Simulation summary

Q: What does PBEsol on HSE06 geometries give for the complex formed by Ba incorporated on the Hf sublattice and C incorporated on the O sublattice in monoclinic hafnium oxide (charge +1, spin 1/2, on the O site with 3 Hf at a mean 2.08 Å, about C1 symmetry, nucleus: Hf with 7 O at 2.01 to 2.25 Å, 3.15 Å from the atom with the most spin) (remark: this charge is never the stable one; the isotropic part lacks core polarization)?
A: The isotropic hyperfine coupling constant of ¹⁷⁷Hf is 36.8 MHz and the ¹⁷⁷Hf dipolar HFC A_dip (A∥ = A_iso + 2A_dip) is 2.47 MHz.

Q: What does HSE06 (relaxed in HSE06) give for interstitial oxygen in amorphous InGaZnO₄ quenched at 270 K/ps (avg. over sites) (remark: a learned potential made the glass; not checked against measurements, and a related check on crystals missed)?
A: The effective two-electron correlation energy (U_eff) is -0.60 eV.

Task: estimate the binary-encounter-Bethe (BEB) theory on Hartree-Fock orbitals with an ωB97M-V threshold result for gaseous AlBr2I (name: dibromoiodoaluminium) (remark: this method missed its lab check).
Answer: maximum of the total ionization cross section σ_ion(E) for electron collisions 15.2 Å²

Task: estimate the r2SCAN result for an In atom (with a share of the trapped electrons; neighbours O at 2.11, 2.14, 2.19 and 2.27 Å; nearest metal In at 2.87 Å; 4.05 Å from the defect) at interstitial H (charge -1; as a hydroxyl; nearest metals Zn at 2.5 Å, Zn at 2.6 Å, In at 2.7 Å, In at 2.7 Å and In at 2.8 Å) in amorphous In-Zn oxide (In:Zn = 5:1) (remark: a learned potential made the glass; it may ionize in a larger cell; metals trap two of the electrons, and in HSE06 such forms are almost never as stable as charge +1).
Answer: number of s electrons gained within the atom's sphere on introducing the defect 0.12

Q: What does ωB97M-V/C-PCM//B3LYP-D4 give for the aqueous cleavage of the Ta-O bond of TaO(OH)2-OTaO(OH)2 (a cluster model of Ta2O5) by H3PO4 (no further explicit waters, etchant at 1 mol/L, a path on which the metal first binds the new group) (remark: this method missed its lab check; the change with temperature is unreliable; the metal has fewer neighbors than in many solids, so may react far more easily than its film; the metal may hold too few waters; ωB97M-V's barriers on metals are below measured ones; forms with a further bridge, which can be much lower, were left out)?
A: The log₁₀(k_TST/s⁻¹) per bond (80 °C, [etchant] = 1 M) is -0.3 and the log₁₀(k_TST/s⁻¹) per bond (160 °C, [etchant] = 1 M) is 2.0.

Task: estimate the TASK result for interstitial O near the interface of SiO2 on the polar faces of 4H-SiC (0.7 Å into the amorphous SiO2 from interface 1, the Si face, (0001), of 4H-SiC against SiO2, bonded to 1 C + 1 Si at charge +2, bonded to 1 Si at charge -2) (remark: one site in one model; a metastable level in HSE06; the same calculation in HSE06 missed its lab check).
Answer: ε(+2/+1) − E_VBM, 4H-SiC 0.23 eV and ε(+1/0) − E_VBM, 4H-SiC 0.12 eV

Q: What does HSE06 give for a Ga dangling bond (backed by three N) with added NH2 near the interface of SiO2 on the polar faces of Al0.25Ga0.75N (0.6 Å into the Al0.25Ga0.75N from interface 1, the metal face, (0001), of Al0.25Ga0.75N against SiO2) (remark: one site in one model; shallow levels aren't counted; a lower structure may be missing; the passivant also bonds to other atoms; its depth differs with its charge)?
A: The equilibrium charge state with E_F = E_VBM of Al₀.₂₅Ga₀.₇₅N is 2 e and the stable charge state for the Fermi level at the Al₀.₂₅Ga₀.₇₅N conduction band minimum is 0.00 e.

Q: What does non-spin-polarized r2SCAN+rVV10//rev-vdW-DF2 give for the reaction Cu(Me-amd)* + H* → Cu* + HMe-amd* on θ-CuAl2(101) (HMe-amd: N,N'-dimethylacetamidine, Me-amd: N,N'-dimethylacetamidinate) (remark: the same calculation in rev-vdW-DF2 missed its lab check; these minima needn't be the lowest)?
A: The ΔE‡_fwd relative to the local minimum adjoining the TS on the reactant side is 1.138 eV and the reverse E_a from the product-side minimum next to the TS is 0.765 eV.